{"formula": "face-centered cubic Ar", "case": "at 3 GPa", "xc": "r2SCAN+D3(BJ)", "remark": "doubtful", "directional harmonic mean hole mass ⟨1/mh*⟩⁻¹ [m_0]": 1.682}
{"formula": "In2Al6Sb5As3", "sg": "P3m1", "case": "-1% biaxial strain in the (0001) plane", "xc": "r2SCAN meta-GGA", "strain perpendicular to the (0001) plane [%]": 0.455}
{"formula": "Fe2 O5 Tl6", "sg": "Cm, monoclinic", "case": "lattice parameters set to K6Fe2O5 values", "xc": "GGA-PBEsol", "net spin moment [μB/atom]": 0.0}
{"formula": "Cs1 Ir1 S2", "sg": "R3m, rhombohedral", "xc": "GGA-PBEsol", "softest optical mode frequency at q = 0 (negative if unstable) [cm^-1]": 67.58}
{"formula": "Cu1 Ru1", "sg": "Pm-3m, cubic", "xc": "r2SCAN meta-GGA", "volumetric mass density [g/cm³]": 10.91, "average nearest-neighbour interatomic distance [angstrom]": 2.534, "lattice constant a [angstrom]": 2.926, "mean bond length between the Ru site and its 8 nearest neighbours [angstrom]": 2.534}
{"formula": "Cu6 O7 Si2", "sg": "C2/m, monoclinic", "xc": "GW (G₀W₀@r2SCAN)", "computed E_gap [eV]": 1.3}
{"formula": "Be1 Hg2 Te3", "sg": "I4/mmm, tetragonal", "xc": "HSEsol", "computed E_gap [eV]": 0.0}
{"formula": "Ga1 Pb1 Pt10", "sg": "Pmmm, orthorhombic", "xc": "GGA-PBEsol", "DOS within ~0.4 eV of EF [states/eV per atom]": 0.815, "Voigt–Reuss–Hill shear modulus [GPa]": 53.79, "isotropic Young's modulus in the Voigt–Reuss–Hill (VRH) scheme [GPa]": 150.1, "VRH Poisson's ratio": 0.396, "polycrystalline longitudinal elastic wave velocity vl [km/s]": 3.960, "shear sound speed (polycrystalline) [km/s]": 1.646}
{"formula": "Al3Ga3S6TeSe2", "sg": "Cm", "case": "+3% biaxial strain in the (001) plane", "xc": "r2SCANh", "computed E_gap [eV]": 1.6}
{"formula": "Cu1 Ge1", "sg": "P2_13, cubic", "xc": "PET-OMat-S (machine-learned potential)", "average volume per atom [Å³ per atom]": 15}
{"formula": "Pd2Zn3", "sg": "P-3m1", "case": "+3% biaxial strain in the (0001) plane", "xc": "r2SCAN meta-GGA", "DOS within ~0.2 eV of EF [states/eV per atom]": 0.342, "energy relative to the unstrained structure [meV per atom]": 16.26, "average in-plane stress (σxx + σyy)/2 (tensile > 0) [GPa]": 5.550}
{"formula": "Au8 Nb1 W1", "sg": "P4/m, tetragonal", "xc": "GGA-PBEsol", "average volume per atom [Å³ per atom]": 17}
{"formula": "ordered Sr0.5Ca0.5YO4", "sg": "Cm, monoclinic", "xc": "GGA-PBEsol", "average volume per atom [Å³ per atom]": 14}
{"formula": "Ti10Mn8FeMo", "sg": "I4/mmm", "xc": "GGA-PBEsol", "enthalpy of formation [eV per atom]": -0.3}
{"formula": "ordered Ga0.5Al0.375In0.125As0.75Sb0.25", "sg": "Cm, monoclinic", "case": "uniaxially strained by +2.4% along [100], zero transverse strain", "xc": "r2SCAN meta-GGA", "computed lowest direct band-gap energy E_dir [eV]": 0.540}
{"formula": "Be1 Hg3 Te5 Zn1", "sg": "Pm, monoclinic", "case": "(001) in-plane biaxial strain of -3%", "xc": "HSE06 hybrid DFT", "lattice constant a [angstrom]": 7.485, "b lattice parameter [angstrom]": 4.316, "length of lattice vector c [angstrom]": 18.83, "volumetric mass density [g/cm³]": 7.243, "average nearest-neighbour interatomic distance [angstrom]": 2.632, "minimum first-shell distance around Hg [angstrom]": 2.768}
{"formula": "Pb1 S1", "sg": "Amm2, orthorhombic", "xc": "r2SCAN meta-GGA", "lattice constant a [angstrom]": 4.120, "b lattice parameter [angstrom]": 10.52, "length of lattice vector c [angstrom]": 8.478, "volumetric mass density [g/cm³]": 6.489, "average nearest-neighbour interatomic distance [angstrom]": 2.742, "experimental value": "Pb1 S1 (cubic, Fm-3m): density 7.5 g/cm³ (299 K)"}
{"formula": "Cl1 I1 Sr1", "sg": "C2/m, monoclinic", "xc": "rev-vdW-DF2", "remark": "doubtful", "directional harmonic mean hole mass ⟨1/mh*⟩⁻¹ [m_0]": 1.586}
{"formula": "Ge2 N1 Zr6", "sg": "P-31m, trigonal", "xc": "PET-MAD-S 1.6 (machine-learned potential)", "average volume per atom [Å³ per atom]": 21}
{"formula": "MgHg4S2Se3", "sg": "R3m", "xc": "PET-OMat-S (machine-learned potential)", "remark": "without LO-TO splitting", "top zone-centre optical mode [cm^-1]": 280}
{"formula": "Cu1 Ru1 W1", "sg": "I4mm, tetragonal", "case": "(110) in-plane biaxial strain of +2%", "xc": "MACE-MPA-0 (machine-learned potential)", "average volume per atom [Å³ per atom]": 14}
{"formula": "Al11 Cr4", "sg": "P-1, triclinic", "xc": "GGA-PBEsol", "remark": "doubtful: the cell's symmetry or starting geometry may have kept it from a lower structure", "DOS within ~0.4 eV of EF [states/eV per atom]": 0.573, "degree of spin polarisation around EF [%]": -14.96, "largest atomic spin magnetic moment [μB]": 1.451}
{"formula": "As3 Ga4 N1", "sg": "Cm, monoclinic", "xc": "r2SCAN meta-GGA", "minimum first-shell distance around N [angstrom]": 1.969, "maximum distance from N to its first-shell neighbors [angstrom]": 2.180}
{"formula": "Mo1 Nb2 S8 Ta1", "sg": "P-6m2, hexagonal", "xc": "GFN1-xTB (tight binding)", "remark": "doubtful: it relaxed to a cell whose proportions differ from the given one's by over 8%", "average volume per atom [Å³ per atom]": 17}